DFT results

r2SCAN+rVV10 gives the reaction Si-O + H2 → Si-H + H-O of one molecule with one Si-O bond in amorphous SiO_x network with stoichiometry x = 1.75 (represented by Si₄₀O₇₀) (at one 1.63 Å bond picked as typical, with the attacked Si bonded to 3 O and 1 Si, and the leaving O to 2 Si at an angle of 144° to the bond, with the molecule beside it, before it reacts) (remark: the glass is a bond-switching model) a leaving-group distance d(Si–O_lg) at the attacked Si of 1.63 angstrom, a distance of the molecule's attacking hydrogen atom from the attacked silicon atom of 4.11 angstrom, a distance d(H–H) between the molecule's attacking atom and the atom being transferred of 0.75 angstrom and a distance of the transferred hydrogen atom from the leaving oxygen atom of 3.69 angstrom.

r2SCAN+rVV10 gives the reaction Si-O + HBr → Si-Br + H-O of one molecule with one Si-O bond in H-free amorphous silicon oxycarbide with 9 at.% C (Si₄₂C₁₀O₆₄ model) (in the product state for one 1.68 Å bond selected for its low-energy transition state, attacked Si coordinated to 3 O and 1 C, leaving O to 2 Si at 125° to that bond) (remark: the glass is a bond-switching model) a leaving-group distance d(Si–O_lg) at the attacked Si of 3.58 angstrom, a distance of the molecule's bromine atom from the attacked silicon atom of 2.24 angstrom, an internuclear distance r from the transferred H to the Br of the attacking molecule of 2.22 angstrom and a distance of the transferred hydrogen atom from the leaving oxygen atom of 0.97 angstrom.